First-principles data

formula, space group, case, method, remark, ³¹P principal hyperfine coupling constant (smallest in magnitude) [MHz], ³¹P principal hyperfine coupling constant (intermediate in magnitude) [MHz], largest-magnitude principal value of the ³¹P hyperfine tensor [MHz]
ZB InP, -, "Au_In, charge +1, spin 3/2, about Td symmetry, nucleus: P with 4 In at 2.56 to 2.57 Å, 6.42 Å from the atom with the most spin, mean of 12 alike", HSE06, the ground state is unsure; the isotropic part lacks core polarization, 2.17, 2.19, 16.4
zinc-blende GaP, F-43m, "Si on Ga's site next to Si on Ga's site, charge +1, spin 1/2, about C2v symmetry, nucleus: P with 1 Si at 2.27 Å and 3 Ga at 2.37 to 2.39 Å, 2.27 Å from the atom with the most spin, mean of 2 alike", HSE06, the isotropic part lacks core polarization, 236, 245, 284